With transition-state theory on RPBE//r2SCAN+rVV10, we obtain for the reaction Si3H8(g) → SiH(SiH3)2* + H* (dissociative adsorption) at the two atoms of one dimer (bare Si and bare Si) on otherwise chlorine-terminated Si(001)-2×1 surface (2.36 nm² cell) (remark: r2SCAN+rVV10 missed its lab check on barriers) a log10(r/s⁻¹) per free site from the gas at 1 Torr and 400 °C of -3.2, a log10(r/s⁻¹) per free site from the gas at 1 Torr and 600 °C of -2.3, a log10(r/s⁻¹) per free site from the gas at 1 Torr and 800 °C of -1.6 and a log10(r/s⁻¹) per free site from the gas at 1 Torr and 1000 °C of -1.2.